DFT results

PBE+D3(BJ) gives MoSTe (space group P63mc) an average electron effective mass of 0.51 mₑ.

GGA-PBEsol predicts that ordered Mg₀.₂₅Zn₀.₅Cd₀.₂₅O (space group Pm) has an average electron effective mass of 0.16 mₑ.